compound; symmetry; system; method; specific surface energy [J/m²]
C1b MnAuSn; -; (211) surface; r2SCAN meta-GGA; 1.1
AuGaS2; Ibam; (010) surface; r2SCAN meta-GGA; 0.1
Y2CSe; R-3m, No. 166; (10-14) surface; r2SCAN meta-GGA; 0.8
Ga2Te5; I4/m; (121) surface; r2SCAN+rVV10; 0.4